formula, system, theory, result
first transition state in the aqueous oxidation of the Si-Si bond of Si(OH)3-SiH3 (a cluster model of silicon) by H2O2, "no further explicit waters, etchant at 1 mol/L, multistep oxidation; at this point: Si-O forms and H transfer", B3LYP-D4/C-PCM, Si–Si_LG distance (LG: leaving group) 2.329 Å; magnitude of the unstable-mode frequency 315 cm⁻¹; Si···O distance for the bond being formed 2.201 Å; angle θ between the incipient bond and the bond to the leaving group (LG) 78 °
"the intermediate in the aqueous oxidation of the Si-Si bond of SiH-Si at a corner of a ten-atom cage cut from silicon and capped with H, as on a (111) face (a cluster model of silicon) by HO2⁻", "3 further explicit waters, etchant at 1 mol/L, multistep oxidation; at this point: with the bond whole", B3LYP-D4/C-PCM, Si–Si_LG distance (LG: leaving group) 2.365 Å
the first transition state in the aqueous cleavage of the Si-Si bond of Si(SiH3)3-SiH3 (a cluster model of silicon) by water, "3 further explicit waters, in pure water, direct path with no adduct; at this point: Si-O forms, Si-Si breaks and H transfer", B3LYP-D4/C-PCM, Si–Si_LG distance (LG: leaving group) 2.933 Å; magnitude of the unstable-mode frequency 75 cm⁻¹; Si···O distance for the bond being formed 1.725 Å; angle θ between the incipient bond and the bond to the leaving group (LG) 82 °